r²SCAN gives orthorhombic In3 O2 Sr7 in Cmmm a modulus of rigidity (G) of 27 GPa and an elastic modulus of 67 GPa.